At the r2SCAN level, AcMg<sub>2</sub>Si<sub>2</sub> [P4/mmm] shows a density of 4.80 g/cm³, an energy above competing phases of -26 meV/atom, a cohesive energy of 3.74 eV/atom and a states at Fermi level of 0.30 per eV per atom.
At the r2SCAN level, Rb<sub>24</sub>Pb<sub>7</sub>MnF<sub>48</sub> [P-1] shows a density of 4.57 g/cm³, an energy above competing phases of 33 meV/atom and a cohesive energy of 3.78 eV/atom.
At the r2SCAN+rVV10 level, Mg<sub>3</sub>PON<sub>3</sub> [Pmn2<sub>1</sub>] shows a density of 3.04 g/cm³, an energy above competing phases of 81 meV/atom and a cohesive energy of 4.84 eV/atom.
According to r2SCAN, Ag<sub>2</sub>ZnSiTe<sub>4</sub> [I-4] has a density of 5.69 g/cm³, an energy above competing phases of -7 meV/atom and a cohesive energy of 2.85 eV/atom.
According to r2SCAN, NaErCl<sub>4</sub> [P2/c] has a density of 3.42 g/cm³ and an energy above competing phases of -3 meV/atom.
According to r2SCAN, LaY2Ga4 [Immm] has a density of 5.90 g/cm³, an energy above competing phases of 7 meV/atom, a cohesive energy of 4.14 eV/atom and a states at Fermi level of 0.54 per eV per atom.
According to r2SCAN, Sr<sub>2</sub>PdTiO<sub>6</sub> [R-3] has a density of 5.90 g/cm³, an energy above competing phases of 4 meV/atom and a cohesive energy of 5.48 eV/atom.
According to r2SCAN+rVV10, MgIn<sub>2</sub>GeN<sub>4</sub> [I-42m] has a density of 5.88 g/cm³, an energy above competing phases of 39 meV/atom and a cohesive energy of 4.23 eV/atom.
At the r2SCAN+rVV10 level, ordered GaSb<sub>0.75</sub>As<sub>0.25</sub> [P-43m] shows a density of 5.55 g/cm³, an energy above competing phases of 24 meV/atom and a cohesive energy of 3.19 eV/atom.
According to r2SCAN, BaRu2Ge2 [Fddd] has a density of 7.45 g/cm³, an energy above competing phases of -125 meV/atom, a cohesive energy of 5.02 eV/atom and a states at Fermi level of 0.27 per eV per atom.
At the r2SCAN level, La(CN<sub>2</sub>)F [Cmcm] shows a density of 4.95 g/cm³, an energy above competing phases of -18 meV/atom and a cohesive energy of 6.30 eV/atom.
At the r2SCAN+rVV10 level, Ag<sub>2</sub>MgGeTe<sub>4</sub> [I-42m] shows a density of 5.43 g/cm³, an energy above competing phases of 34 meV/atom and a cohesive energy of 3.04 eV/atom.
At the r2SCAN level, rock-salt PbPo shows a density of 9.33 g/cm³, an energy above competing phases of -159 meV/atom and a cohesive energy of 2.85 eV/atom. In the lab, it shows a density of 9.6 g/cm³ (halite).
At the r2SCAN level, Sc<sub>7</sub>Hf<sub>16</sub>VN<sub>16</sub> [Fmmm] shows a density of 10.31 g/cm³, an energy above competing phases of 157 meV/atom, a cohesive energy of 6.83 eV/atom and a states at Fermi level of 0.41 per eV per atom.
According to r2SCAN, BiPt<sub>2</sub>O<sub>4</sub> [I4<sub>1</sub>/a] has a density of 12.34 g/cm³, an energy above competing phases of -13 meV/atom, a cohesive energy of 4.44 eV/atom and a states at Fermi level of 0.31 per eV per atom.
At the r2SCAN+U level, Nd<sub>8</sub>Cr<sub>7</sub>SbO<sub>24</sub> [P-1] shows a density of 6.97 g/cm³.
According to r2SCAN, BiCdO3 [R3] has a density of 8.51 g/cm³, an energy above competing phases of 22 meV/atom and a cohesive energy of 3.53 eV/atom.
According to PBEsol, Mn<sub>5</sub>B<sub>6</sub> [Cmmm] has a density of 6.54 g/cm³, an energy above competing phases of 28 meV/atom and a states at Fermi level of 0.49 per eV per atom.
At the r2SCAN level, Bi<sub>8</sub>IrSi<sub>7</sub>O<sub>28</sub> [P1] shows a density of 6.86 g/cm³, an energy above competing phases of 98 meV/atom and a cohesive energy of 5.18 eV/atom.
At the r2SCAN level, Fe<sub>5</sub>Ni<sub>6</sub>Ge [Immm] shows a density of 8.59 g/cm³, an energy above competing phases of 21 meV/atom, a cohesive energy of 4.71 eV/atom and a states at Fermi level of 0.52 per eV per atom.
According to r2SCAN, Rb<sub>2</sub>BaNb<sub>2</sub>O<sub>7</sub> [I4/mmm] has a density of 5.42 g/cm³ and a cohesive energy of 5.86 eV/atom.
At the r2SCAN+rVV10 level, BeGeAs<sub>2</sub> [I-42d] shows a density of 4.90 g/cm³, an energy above competing phases of -65 meV/atom and a cohesive energy of 3.76 eV/atom.
At the r2SCAN+rVV10 level, chalcopyrite ZnSnP2 [I-42d] shows a density of 4.57 g/cm³, an energy above competing phases of -31 meV/atom and a cohesive energy of 3.32 eV/atom. Experimentally, it has a density of 4.52 g/cm³ (chalcopyrite, 298 K, X-ray).
According to r2SCAN+rVV10, BiAsO4 [I41/a] has a density of 7.68 g/cm³, an energy above competing phases of -148 meV/atom and a cohesive energy of 4.34 eV/atom. Measurements on it find a density of 7.64 g/cm³ (tetrarooseveltite, scheelite type, from X-ray cell).